Computed values

| Formula | Symmetry | Case | Method | Remark | Result |
|---|---|---|---|---|---|
| HfZrO₄ | Pc, #7 | pair made of a W-for-Hf substitution and an Y-for-Hf substitution (W_Hf–Y_Hf), polar orthorhombic phase, Hf and Zr in alternate (001) planes, charge -1, spin 1, about C1 symmetry, nucleus: Hf with 7 O at 2.05 to 2.25 Å, 3.53 Å from the atom with the most spin | DD-PBE0 on HSE06 geometries | - | spin density integrated over the atom's Voronoi cell 0.002 electrons |
| O monovacancy close to the am-SiO₂/beta-Ga₂O₃(-201) heterointerface | - | 3.0 Å into the β-Ga2O3 from interface 2, at a site bonded to 4 Ga, Fermi level at the VBM of β-Ga2O3, against O2 molecules | hybrid DFT (HSE06) | one site in one model; not checked against measurements | formation energy (q = +1) 2.26 eV; formation energy (q = 0) 4.93 eV; formation energy (q = -1) 9.32 eV |